Q: What does DFT-r2SCAN give for MgRhCuAu (No. 47)?
A: The g(EF) is 0.57 per eV per atom.